Q: What does GGA-PBEsol give for the barium copper bismuth selenide BaCuBiSe3 (P21/m, no. 11) (remark: doubtful)?
A: The static dielectric constant ε0 is 26.6.

Q: What does GGA-PBEsol give for VNa3S2Se2 (Cmm2, no. 35)?
A: The static dielectric constant ε0 is 3.4.

Q: What does r2SCAN meta-GGA give for ordered Cd0.5Mg0.5S0.75Se0.25 (Pmm2, no. 25) (2 GPa)?
A: The static dielectric constant ε0 is 7.4.

Task: estimate the GGA-PBEsol result for Sr2ZnO3 (Pnma) (+2% biaxial strain in the (100) plane).
Answer: static dielectric constant ε0 15.4

Q: What does GGA-PBEsol give for the francium thallium niobium sulfide FrTl2NbS4 (I-42m, no. 121)?
A: The static dielectric constant ε0 is 15.0.

Q: What does GGA-PBEsol give for SrAsH (R3m, no. 160)?
A: The static dielectric constant ε0 is 13.9.

Q: What does r2SCAN meta-GGA give for BiSb3In4O12 (Pm, no. 6)?
A: The static dielectric constant ε0 is 23.9.

Task: estimate the GGA-PBEsol result for the rubidium bismuth selenide RbBiSe2 (R-3m, no. 166).
Answer: static dielectric constant ε0 29.9

Task: estimate the GGA-PBEsol result for the radium zirconium tin oxide Ra2ZrSnO6 (Fm-3m, no. 225) (biaxial ε∥ = -1%, (001) plane).
Answer: static dielectric constant ε0 23.2

Task: estimate the GGA-PBEsol result for ZnBa2O2Br2 (C2/m, no. 12).
Answer: static dielectric constant ε0 11.8

Task: estimate the GGA-PBEsol result for ordered PbZnSe1.5Te0.5 (Pm, no. 6) (remark: doubtful).
Answer: static dielectric constant ε0 18.5

Q: What does r2SCAN+D4 give for RaP2O6 (P-31m, no. 162)?
A: The static dielectric constant ε0 is 9.9.

Q: What does r2SCAN meta-GGA give for Be2PN3 (Cmc21, no. 36) (2.5 GPa)?
A: The static dielectric constant ε0 is 8.6.

Q: What does r2SCAN+D3(BJ)-ATM give for Ca4Li2PNSe2 (I4/mmm, no. 139)?
A: The static dielectric constant ε0 is 37.7.

Task: estimate the r2SCAN+D4 result for the strontium silver oxide SrAgO2 (C2/m, no. 12) (remark: doubtful).
Answer: static dielectric constant ε0 17.6

Q: What does r2SCAN meta-GGA give for Mg6SO3Se2 (P1)?
A: The static dielectric constant ε0 is 8.0.

Task: estimate the GGA-PBEsol result for barium indium tantalate (Fm-3m, no. 225).
Answer: static dielectric constant ε0 31.2
Experiment gives it a static permittivity of 37.2 (ceramic, microwave frequency).

Task: estimate the GGA-PBEsol result for the sodium lanthanum telluride NaLaTe2 (R-3m, no. 166).
Answer: static dielectric constant ε0 15.3

Task: estimate the r2SCAN meta-GGA result for alpha-VBiPbO5 (uniaxially strained by -1.5% along [001]).
Answer: static dielectric constant ε0 21.7

Q: What does r2SCAN+D3(BJ)-ATM give for TiO2-II (Pbcn)?
A: The static dielectric constant ε0 is 61.7.
Experiment gives TiO2 (rutile, P42/mnm) a static permittivity of 85 (ceramic, 99.5% TiO2).

Q: What does GGA-PBEsol give for HgCs2GeSe4 (I-42m, no. 121)?
A: The static dielectric constant ε0 is 10.0.

Task: estimate the GGA-PBEsol result for ordered CdIn1.5Ga0.5O4 (R-3m, no. 166) (remark: doubtful).
Answer: static dielectric constant ε0 11.8

Q: What does r2SCAN meta-GGA give for hexagonal zinc monoselenide (biaxial ε∥ = -1.5%, (10-10) plane)?
A: The static dielectric constant ε0 is 9.1.
When unstrained ZnSe (F-43m) is measured, the static permittivity is 8.8 (extrapolated to 0 K, capacitance).

Task: estimate the GGA-PBEsol result for the barium silver phosphide Ba2AgP (R-3m, no. 166) (remark: doubtful).
Answer: static dielectric constant ε0 18.3

Task: estimate the GGA-PBEsol result for BaSrTe2 (P4/mmm) (at 3 GPa) (remark: doubtful).
Answer: static dielectric constant ε0 12.0

Task: estimate the r2SCAN+D4 result for AlMgBa2BO6 (R3m, no. 160).
Answer: static dielectric constant ε0 20.6

Task: estimate the GGA-PBEsol result for BaHOBr (P3m1, no. 156).
Answer: static dielectric constant ε0 10.6

Task: estimate the r2SCAN meta-GGA result for ordered K0.75Rb0.25TlS (P3m1, no. 156).
Answer: static dielectric constant ε0 9.6

Task: estimate the r2SCAN meta-GGA result for SrB2PtO6 (R-3, no. 148) (4 GPa).
Answer: static dielectric constant ε0 8.1

Task: estimate the r2SCAN meta-GGA result for the magnesium zinc cadmium sulfide Mg4ZnCdS6 (C2/m, no. 12) (15 GPa).
Answer: static dielectric constant ε0 13.2

Q: What does r2SCAN meta-GGA give for the cesium beryllium chloride CsBe2Cl5 (C2, no. 5)?
A: The static dielectric constant ε0 is 5.1.

Q: What does GGA-PBEsol give for Be4CdS2Se3 (Imm2, no. 44) (uniaxially strained by -3% along [010])?
A: The static dielectric constant ε0 is 9.0.